{"compound": "amorphous SiO2 with 4.1 OH per nm²", "system": "band of the antisymmetric C-H stretch of CH2 bonded to two C (mixed with the antisymmetric C-H stretch of CH2 bonded to C and Si; antisymmetric C-H stretch of CH3 bonded to C; one mode per cell) at the reacting site after the step O-H* + O-Si(nPr)Cl2* → (O)2Si(nPr)Cl* + HCl (earlier: Si(nPr)Cl3 binds at O-H and loses Cl as HCl), 1.5 nm² cell", "method": "rev-vdW-DF2", "remark": "not checked against measurements; one small patch, and a learned potential made the glass; the product may have lower forms", "integrated IR absorption intensity per cell, polarised along the surface normal [km/mol]": 0.0}